## KTiO(NO3)3 (P21)
HSE06 results
calculated energy band gap: 4.21 eV

## Zn2In2RhVO9 (Cm)
HSE06 results
calculated energy band gap: 2.70 eV

## SiS2 (I41/acd)
r2SCAN+rVV10 results
calculated energy band gap: 2.84 eV

## Ra2LuPaO6 (Fm-3m)
PBE0 results
calculated energy band gap: 6.23 eV